First-principles data

At the r2SCAN meta-GGA level, hexagonal ZrRh2 (No. 194) shows a L* (CIELAB colour) of 82, an a* coordinate in CIELAB color space of -4, a b* value of 2 and a C* of 4.
At the r2SCAN meta-GGA level, orthorhombic Mg2RhZn (No. 63) shows a L* (CIELAB colour) of 78, an a* coordinate in CIELAB color space of -2, a b* value of 6 and a C* of 6.